We ran r2SCAN ΔSCF on r2SCAN+rVV10 geometries on a surface Ti atom (bonded to 4 O, and to O of the adsorbate; 1.5 Å below the adsorbate-free surface's top heavy atom) beside reacted acetone (turned into C3H7O2 (with OH from the slab, on Ti)) on anatase TiO₂(001) hydroxylated to 4.7 terminal OH groups/nm² (coverage 0.78 per nm²) (remark: the real surface's full reconstruction is left out; its calibration, in a metal, may not carry over; other products may be lower; less sure for a transition metal in a compound) and found that its Ti 2p3/2 BE (vs. E_vac of the adsorbate-free surface, one-point calibration to experiment) is 463.12 eV.